First-principles data

Within BLYP, AsBrCa3Cl2 (space group P4/mmm) is found to have a K_0 of 35 GPa.